Computed values

compound; symmetry; case; method; remark; result
Ti; P63/mmc; Be migration by the interstitial mechanism; r2SCAN; -; "μ(Be) at the transition state 0 μ_B; defect relaxation volume in the saddle-point configuration 10.6 Å3; minimum Be-Ti distance at the transition state 2.15 Å"
Be substituted at the Ru position in non-crystalline Ru70Ta30; -; mean across local environments, one per site; r2SCAN; a learned potential made the glass; "Be magnetic moment 0 μ_B; separation of the beryllium atom from its closest neighbor 2.34 Å"